Computed values

gaseous InMe(OSiMe3), name: methyl(trimethylsiloxo)indium by ωB97M-V//ωB97X-D3(BJ) -> change in the cation's energy on relaxing from the neutral's geometry -1.21 eV, change in the anion's energy on relaxing from the neutral's geometry -0.41 eV